Simulation summary

| compound | space group | system | theory | remark | result |
|---|---|---|---|---|---|
| La₂NBr₂F | Ibam, #72 | O_N | r2SCAN with HSE06 band edges | further charges may be stable | unpaired electron number in the q = +1 state 0.00; unpaired electron number in the q = 0 state 1 |
| SiP₂O₇ (silicon diphosphate) | P6₃/m, #176 | v_Si | r2SCAN with HSE06 band edges | - | unpaired electron number in the q = +2 state 2; unpaired electron number in the q = +1 state 1; unpaired electron number in the q = 0 state 0.00; unpaired electron number in the q = -1 state 1; unpaired electron number in the q = -2 state 0.00; unpaired electron number in the q = -3 state 1 |
| Cu₂MgSiS₄ | I-42m, #121 | v_S | r2SCAN with HSE06 band edges | - | unpaired electron number in the q = +2 state 0.00; unpaired electron number in the q = 0 state 0.00; unpaired electron number in the q = -1 state 1; unpaired electron number in the q = -2 state 0.00 |
| half-Heusler zirconium nickel stannide | F-43m, #216 | v_Sn | r2SCAN with HSE06 band edges | further charges may be stable | unpaired electron number in the q = +2 state 0.00; unpaired electron number in the q = +1 state 1 |